{"compound": "NiGe4", "space_group": "P4/nbm, #125", "method": "N12", "remark": "doubtful: it includes the strain energy of another functional's geometry", "formation energy from the elements [eV per atom]": -0.1}